formula	symmetry	theory	result
RhPdGe2	Pmc21	r²SCAN	number of 4p electrons per germanium atom in filled states 2.6; mean energy of the filled germanium 4p states measured from the Fermi level -3.85 eV
BaB4O6F2	P2_1/c	r²SCAN	number of 5p electrons per barium atom in filled states 5.9; barycentre of the filled part of the Ba 5p band referenced to the valence band edge Ev -9.50 eV; number of 2p electrons per boron atom in filled states 1.0; barycentre of the filled part of the B 2p band referenced to the valence band edge Ev -4.85 eV; number of 2p electrons per oxygen atom in filled states 5.0; barycentre of the filled part of the O 2p band referenced to the valence band edge Ev -2.64 eV